DFT results

the vanadium niobium sulfide VNbS4 (space group No. 65) was studied in DFT-LDA, where its near-Fermi-level density of states (DOS, window half-width ≈ 0.2 eV) equals 0.655 states/eV per atom.
Neutral antisite yttrium on the magnesium sublattice (site 2 of 2) in Mg2Y Laves phase (36 atoms per supercell) was studied in DFT (PBEsol), where its average outward breathing displacement of the defect's nearest neighbours equals 0.078 Å and its largest host-atom relaxation distance equals 0.099 Å.
Within DFT (PBE), the (001) B20 NiSi surface (4.5 Å thick film) is found to have an average nearest-neighbor distance ⟨d_NN⟩ of 2.299 Å, a film thickness (nucleus to nucleus) of 2.853 Å and a smallest interatomic separation of 2.282 Å.
Fe4Co (space group C2/m) was studied in DFT (r2SCAN) (remark: doubtful), where its computed E_gap equals 0.00 eV.
the (100) ordered MnSi0.5Ge0.5 surface (space group No. 4) (9.2 Å thick film) was studied in DFT (PBE), where its magnetic moment per atom equals 0.84 μ_B/atom.
Within DFT (PBE), the (111) L12 Fe3Pt surface (space group No. 221) (4.3 Å thick film) is found to have a surface energy of 1.90 J/m2.
A neutral Hf vacancy in HfZrO4 (space group I41/a) (24-atom cell) was studied in BLYP, where its computed largest gap near E_F equals 3.683 eV and its computed E_LUMO − E_HOMO equals 0.000 eV.
Within PET-OMAD-S+D3(BJ) (machine-learned potential), a 2D slab of zinc indium sulfide Zn2In2S5 (space group No. 186) (1L nanosheet) is found to have a formation energy of -0.62 eV per atom.
The (11-20) facet of Ti2TaW3 intermetallic (space group No. 156) (9.0 Å thick film) was studied in DFT-LDA, where its computed E_gap equals 0.00 eV.
Within DFT (PBE), AgCu2Sn intermetallic (space group No. 40) is found to have a near-Fermi-level density of states (DOS, window half-width ≈ 0.2 eV) of 0.276 states/eV per atom.
Within DFT (PBEsol), the (11-20) ordered InP0.5Sb0.5 surface (space group No. 160) (4.4 Å thick film) is found to have an average nearest-neighbor distance ⟨d_NN⟩ of 2.570 Å, a film thickness (nucleus to nucleus) of 3.164 Å and a smallest interatomic separation of 2.491 Å.
WIr3O8 (space group R-3) was studied in DFT (PBEsol), where its unit-cell parameter a equals 6.933 Å and its lattice constant c equals 8.490 Å.
Within DFT (PBE), ordered Si1.5Sn0.5C (space group No. 8) (remark: doubtful) is found to have a near-Fermi-level density of states (DOS, window half-width ≈ 0.4 eV) of 0.128 states/eV per atom.
A neutral niobium vacancy (next to 2 Ge and 8 Si) in NbWGeSi3 (space group No. 6) (24-atom host supercell, chemical potentials taken from the elemental phases) was studied in DFT (PBE) (remark: doubtful: it includes the strain energy of another functional's geometry), where its defect formation energy equals 3.45 eV.
Within HSE06@PBE, a 2D slab of GeC (space group No. 187) (3L) is found to have a VBM depth below vacuum of 5.34 eV.
Within DFT (PBE), a neutral lanthanum vacancy (12-fold site) in lanthanum telluride La8Te (space group No. 189) (27-atom supercell, Te-rich conditions) (remark: doubtful: it includes the strain energy of another functional's geometry) is found to have a defect formation energy of 0.69 eV.